{"compound": "dehydrated a-SiO2 (strained, exposed Si sites, 1.4 free OH nm⁻²)", "system": "Ta atom (bonded to 5 N, and to O of the surface) of intact adsorbed Ta(NMe2)5, adsorbed at a surface density of 0.69 × 10¹⁴ per cm²", "method": "r²SCAN ΔSCF on r²SCAN+rVV10 geometries", "remark": "its lab check passed, but had no case like this; one small patch, and a learned potential made the glass; the surface is metastable, as it has a lower form; its calibration, in a metal, may not carry over; at best metastable, as a reacted form is lower; less sure for a transition metal in a compound", "Ta 4f7/2 BE (vs. E_vac of the adsorbate-free surface, one-point calibration to experiment) [eV]": 31.36}
{"compound": "amorphous InZnO_x (In/Zn = 1/2)", "system": "O atom (bonded to 4 Zn; 3.10 Å from the defect) at an O vacancy with one H 3.9 Å away (charge -1; as H on metal; the missing O was bonded to 1 In and 3 Zn; the metals nearest to the vacant site are In at 1.7 Å, Zn at 1.8 Å, In at 2.4 Å, In at 2.5 Å and Zn at 3.2 Å)", "method": "r²SCAN", "remark": "such values missed their lab check; a learned potential made the glass; it may ionize in a larger cell; metals trap two of the electrons, and in HSE06 such forms are almost never as stable as charge +1; includes a lasting rearrangement of the glass", "¹⁷O quadrupole coupling constant (C_Q) [MHz]": -3.29, "quadrupole asymmetry parameter η": 0.47}
{"compound": "vacancy-compensated La-doped rocksalt ZnO (La on 8.33% and vacancies on 4.17% of all cation sites)", "system": "unstressed, disorder represented by a single Zn42La4O48 quasirandom cell", "method": "r²SCAN", "remark": "not checked against measurements", "lattice parameter a [Å]": 4.377}
{"compound": "gallium(III) nitride (GaN)", "system": "O–vacancy complex (O_{N}–V_{Ga}), net magnetization 1 μB (q = -1), 0 μB (q = -2)", "method": "DD-r²SCAN", "remark": "such values missed their lab check", "PL FWHM (0 K, electron capture, initial charge -1) [eV]": 0.44, "PL FWHM (0 K, hole capture, initial charge -2) [eV]": 0.38}
{"compound": "Ni-substituting Mo at the [001] symmetric tilt Σ5 (310) grain boundary in CsCl-type NiAl", "system": "Ni substitutional site, 1.2 Å off the boundary plane, 1 solute/0.78 nm²", "method": "r²SCAN", "remark": "not checked against measurements", "E_seg vs. substitutional solute in bulk NiAl (E_seg < 0: segregation favored) [eV]": -0.29}
{"compound": "clean Si(001)-2×1", "system": "band of the antisymmetric Si-Cl stretch of Cl bonded to Si (2 modes per cell) at the reacting site after the step SiHCl3(g) → SiCl3* + H* (at the two atoms of one dimer (bare Ge and bare Ge)), 2.4 nm² cell", "method": "rev-vdW-DF2", "remark": "the product may have lower forms", "mean harmonic wavenumber weighted by IR intensity [cm⁻¹]": 539}
{"compound": "a single Zr adatom at an A step (with a square microfacet) of Co(0001)", "method": "transition-state theory on r²SCAN+rVV10 with RPBE's prefactor", "remark": "this method missed its lab check on barriers; only a scale, as the barrier is under 3 kT", "hopping rate per path along the step edge, at its foot, at 25 °C [s⁻¹]": 8.9e+10, "hopping rate per path along the step edge, at its foot, at 100 °C [s⁻¹]": 1.6e+11, "hopping rate per path along the step edge, at its foot, at 250 °C [s⁻¹]": 3.1e+11, "hopping rate per path along the step edge, at its foot, at 400 °C [s⁻¹]": 4.4e+11}
{"compound": "rutile SnO2", "space_group": "P42/mnm", "system": "Mg on Sn's site, net spin 1 μB at charge -1 and 0 μB at charge -2", "method": "DD-r²SCAN", "remark": "the carrier changes its orbital on the way; from an extrapolated curve; such barriers missed their lab check, and real ones can be far lower", "classical hole trapping barrier from configuration-coordinate potential energy curves, defect charge -2 before capture [eV]": 0.10}
{"compound": "fluorinated monoclinic ZrO2(001) with a bridging F coverage of 7.5 per nm², in which 0.9 O per nm² have been replaced by 2 F each", "system": "reaction O(surface) + 2 HF(g) → 2 F(surface) + H2O(g), cell area 1.07 nm²", "method": "(RPA+rSE)@PBEsol//r²SCAN+rVV10", "remark": "not checked against measurements; a rebuilt layer, which a real surface needn't reach; rSE may overbind here", "average reaction energy from zero to this coverage [eV]": -1.95}
{"compound": "reaction cyclo[C(CH3)CH(Si)CHCHCH]* → (MeCp)* + Si* on Sc/Si-terminated ScSi(010) (axes c < a < b)", "method": "rev-vdW-DF2", "remark": "this method missed its lab check; no saddle, as the path falls straight to the products", "ΔE_max of the proposed path vs. adsorbed reactant [eV]": 0.07}
{"compound": "chlorine-doped CdTe (F-43m) with a dopant concentration of 4.5×10²⁰ atoms/cm³ (3.12% of the tellurium replaced)", "system": "non-SOC calculation, ordered array of charge-neutral dopants, undoped r2SCAN+rVV10 cell parameters", "method": "LAK on r²SCAN geometries", "remark": "the same calculation in HSE06 missed its lab check; the sampled k-points may miss some valleys", "optical gap widening in a charged cell of the undoped host with as many extra electrons and a uniform positive background [eV]": 1.075, "conductivity effective mass of the undoped host with an equal electron concentration in jellium [mₑ]": 0.356, "unscreened plasma energy Ep of the undoped host with an equal conduction-electron density on a uniform positive background [eV]": 1.32}
{"compound": "(Ca, Zr) co-substituted perovskite SrTiO3 (4 Ca on Sr sites and 4 Zr on Ti sites per 8 formula units)", "system": "one SQS supercell relaxed to zero stress, P1 symmetry, pseudocubic a ≤ b ≤ c", "method": "r²SCAN+rVV10", "remark": "this method missed its lab check; the perovskite cell's tilts and polarity may come from its cation order; the cell is polar, so this may be a frozen ferroelectric's response; omits the quantum motion that keeps real SrTiO3 non-polar", "soft-mode frequency (E ∥ a) [cm⁻¹]": 77, "soft TO mode frequency for E ∥ b [cm⁻¹]": 105, "c-axis soft-mode frequency [cm⁻¹]": 105, "soft-mode fraction of the ionic dielectric constant along a": 0.25, "soft-mode fraction of the ionic dielectric constant along b": 0.10, "relative contribution of the soft mode to the lattice dielectric constant along c": 0.19}
{"compound": "CH3CH2CH adsorbed on Ti5Si3(0001) exposing both Si and Ti atoms", "method": "optB88-vdW//rev-vdW-DF2", "remark": "the same calculation in rev-vdW-DF2 missed its lab check; the program warned about an electronic state", "ΔE_form (ref. CH4(g) and H2(g)) [eV]": 0.95}
{"compound": "gaseous BCl2(OSiH3)", "system": "name: dichloro(siloxy)borane", "method": "G0W0@ωB97X-D3(BJ)//ωB97X-D3(BJ)", "remark": "not checked against measurements", "binding energy of occupied level 11 counted down from the HOMO, degenerate levels counted once [eV]": 20.2, "binding energy of occupied level 12 counted down from the HOMO, degenerate levels counted once [eV]": 25.6, "binding energy of occupied level 13 counted down from the HOMO, degenerate levels counted once [eV]": 26.3, "binding energy of occupied level 14 counted down from the HOMO, degenerate levels counted once [eV]": 32.2}
{"compound": "C on Ga's site with added H near the interface of Si3N4 on the polar faces of GaN", "system": "5.7 Å inside GaN from interface 1, Si3N4/GaN on the (0001) Ga face", "method": "TASK", "remark": "one site in one model; the passivant doesn't stay bonded at the defect; the same calculation in HSE06 missed its lab check", "Et − Ev (+2/0), GaN [eV]": 1.87}
{"compound": "amorphous In-Ga-Zn oxide (In:Ga:Zn = 5:1:6)", "system": "O atom (bonded to 1 In, 1 Ga and 1 Zn; to 2 In, 1 Ga and 1 Zn without the defect; 3.43 Å from the defect) at two interstitial H from a split H2 (charge 0; as one H on metal and a hydroxyl; the metals nearest to either H are Zn at 1.7 Å, Zn at 1.8 Å, In at 2.7 Å, Zn at 2.7 Å and Zn at 2.7 Å)", "method": "r²SCAN", "remark": "such values missed their lab check; a learned potential made the glass", "¹⁷O quadrupole coupling constant (C_Q) [MHz]": 3.78, "quadrupole asymmetry parameter η": 0.55}
{"compound": "gas-phase dissociation MnCp(C2Me2)(CO) → MnCp(CO) + MeC≡CMe", "system": "C2Me2: 2-butyne", "method": "ωB97M-V//ωB97X-D3(BJ)", "remark": "not checked against measurements; a ground state's spin is unsure", "bond cleavage energy at 0 K [eV]": 0.95}
{"compound": "Mo(110)–amorphous SiO2–Mo(110) junction with O added at an areal density of 1.8 nm⁻²", "system": "Mo atom (bonded to 1 O at 2.36 Å, 8 Mo at 2.52 to 3.05 Å and 1 La at 3.10 Å; bonded to the added La; in the electrode's outer plane) at La on Mo's site (1.6 Å into the amorphous SiO2 from the electrode's outer plane) in a stack", "method": "r²SCAN ΔSCF", "remark": "atoms' shifts narrowly missed their lab check; one small model of the interface; the stack has a lower, rebuilt form; includes a wider rearrangement of the stack; atoms move off their sites", "XPS binding-energy shift of Mo 3d from the same atom's defect-free value [eV]": -0.42}
{"compound": "germanium (Ge)", "system": "Co at a substitutional site, at the measured lattice, charge 0, spin 1/2, about C3v symmetry, nucleus: Ge with 1 Co at 2.35 Å and 3 Ge at 2.45 Å, 2.35 Å from the atom with the most spin", "method": "PBEsol on HSE06 geometries", "remark": "another electronic state than HSE06's; may be spin-contaminated", "spin-up minus spin-down electron count in the atom's Voronoi cell [electrons]": 0.061}
{"compound": "the reaction CH3CH2CH3* → CH3CH2CH2* + H* on Si-terminated ZrSi2(021) (axes c < a < b)", "method": "r²SCAN+rVV10//rev-vdW-DF2", "remark": "not checked against measurements", "surface reaction energy ΔE, each adsorbate in its own cell [eV]": -0.93}
{"compound": "In-P bond oxidation in an aqueous medium with H2O2 as the oxidizing agent (InP represented by an In(OH)2(H2O)-PH2 cluster)", "system": "1 extra explicit H2O, etchant concentration 1 mol/L, multi-step oxidative route", "method": "ωB97M-V/SMD//B3LYP-D4", "remark": "this method missed its lab check; probably too high, as this functional overestimates saddles with a long O-O bond; includes the metal's uptake of water; the metal may hold too few waters", "electronic energy of the first transition state relative to the separated reactants (P-O forms, O-O breaks and H transfer) [kJ/mol]": 84.5}
{"compound": "AlN(10-10) slab with a single H adsorbed on every top-layer N and a single OH on every top-layer Al", "system": "band of the Al-O stretch of OH bonded to Al and Hf (one mode per cell) at the reacting site after the step O-H* + Hf(NMe2)4 → O-Hf(NMe2)3* + HNMe2, simulation cell of 0.9 nm²", "method": "PBEsol", "remark": "not checked against measurements; the product may have lower forms; rough, from few k-points", "IR intensity per cell summed over both in-plane directions [km/mol]": 33}
{"compound": "extra O atom at an interstitial site near the SiO2/Si3N4 interface", "system": "host a-SiO2, depth from interface 1: 3.0 Å, bonded neighbors: 2 Si at q = 0, 2 Si at q = -2", "method": "HISS", "remark": "one site in one model; the defect moves or rebonds away from this site; not converged with the cell's size; the same calculation in HSE06 missed its lab check", "(0/-2) charge transition level above the a-Si3N4 VBM [eV]": 2.18}
{"compound": "CH3N(CH)CH2 adsorbed on Al/Ru-terminated RuAl(110)", "method": "rev-vdW-DF2", "minimum bond length from adsorbed-species carbon to surface ruthenium [Å]": 1.98, "longest intra-adsorbate C-N bond length [Å]": 1.47}
{"compound": "Ru incorporated on an interfacial Al lattice site in a commensurate Al3Sc(111)/Ti(0001) heterostructure", "system": "1 solute per 0.87 nm², 1:4 surface unit cell match, twist angle 0°, Ti strain -1.6% and -1.6%", "method": "RPBE", "remark": "the same calculation in r2SCAN missed its lab check; an idealized interface, with no sites tried inside the Ti; the conductor would break within itself first", "Rice-Wang change in work of separation per solute atom, solute on the Al3Sc fracture surface (negative if embrittling) [eV]": 0.22}
{"compound": "interstitial C near the interface of Al2O3 on 4H-SiC(0001)", "system": "4.4 Å into the amorphous Al2O3 from interface 2, the C face, (000-1), of 4H-SiC against Al2O3, bonded to 1 Al + 2 O at charge +2, bonded to 3 Al + 1 O at charge -2", "method": "HSE06", "remark": "one site in one model; includes a wider rearrangement of the stack; the defect moves or rebonds away from this site; this method missed its lab check", "effective correlation energy U_eff at charge state -1 [eV]": 0.54}
{"compound": "near-interface Ge dangling bond backed by three O, GeO2 on Ge(001)", "system": "3.7 Å into the amorphous GeO2 from interface 2, total charge 0, reaction: Ge-Cl + H2O → Ge-OH + HCl", "method": "r²SCAN", "remark": "one path at one site in one model; an end point may not be fully relaxed; only H's modes are counted, with one too many at the saddle; not checked against measurements", "zero-point energy correction to the forward activation energy, with hydrogen [eV]": -0.129, "ZPE correction to the forward barrier (D) [eV]": -0.091, "ZPVE correction to the reverse reaction barrier with H [eV]": -0.028, "ΔE_ZPE,rev (D) [eV]": -0.020, "ZPE(final state) − ZPE(initial state), H isotope [eV]": -0.101, "reaction-energy shift from zero-point motion for ²H [eV]": -0.072}
{"compound": "cubic diamond (carbon)", "system": "S–C complex (S_{C}–C_{i}), charge +2, C1 symmetry, local vibrational mode: the highest of 3 found about its light atoms, mainly a stretch of C-C", "method": "HSE06 at r²SCAN's lattice", "harmonic vibrational wavenumber [cm⁻¹]": 1873}
{"compound": "gallium(III) oxide (Ga2O3)", "space_group": "R-3c", "system": "corundum prototype, [10-10] tensile test, uniaxial stress state", "method": "r²SCAN", "d(Ga–O) of the most stretched bond at tensile strain ε = 10% [Å]": 2.392, "d(Ga–O) of the most stretched bond at tensile strain ε = 12.5% [Å]": 2.536}
{"compound": "amorphous phase of InGaZnO4", "system": "reaction Ga-O + HBr → Ga-Br + H-O of one molecule with one Ga-O bond, scission of one typical 1.84 Å bond, first shell of attacked Ga: 4 O, of departing O: 2 Ga + 1 Zn, O-centered angles involving this bond 118° and 122°", "method": "PBE0-D3(BJ) on r²SCAN+rVV10 geometries", "remark": "a learned potential made the glass; the molecule falls apart with no barrier; the attacked bond doesn't fully break", "calculated Γ-point band gap of the product supercell [eV]": 3.15}
{"compound": "a-In–Ga–Zn–O with cation ratio In:Ga:Zn = 1:2:1", "system": "Zn atom (bonded to 4 O; 2.31 Å from the defect) at an O vacancy (charge +2; the missing O was bonded to 1 In, 1 Ga and 1 Zn; nearest metals In at 2.1 Å, Zn at 2.3 Å, Ga at 2.6 Å, Ga at 3.7 Å and Ga at 3.9 Å)", "method": "r²SCAN", "remark": "such values missed their lab check; a learned potential made the glass; the sign means little, as η is near 1", "⁶⁷Zn quadrupolar coupling constant C_Q [MHz]": -36.7, "quadrupole asymmetry parameter η": 0.98}
{"compound": "gas-phase ion-pair formation e⁻ + YEt2(NH2) → YEt2⁺ + NH2⁻ + e⁻", "method": "CCSD(T)//ωB97X-D3(BJ)", "remark": "not checked against measurements", "minimum energy thermochemically required for the reaction at 0 K [eV]": 8.76}